When As1 Ge1 Na1 O5 (C2/c) is calculated with r²SCAN shifted to the HSE06 gap, the RI at 589 nm (along a) is 1.79, the index of refraction for b-polarized light (589 nm) is 1.82 and the refractive index at 589 nm normal to the ab plane is 1.84.
When Ce1 Co2 Cs2 O6 (R-3m) is calculated with r²SCAN+U shifted to the HSE06 gap, the refractive index at 589 nm (E ⊥ c) is 2.18 and the nc(589 nm) is 1.85.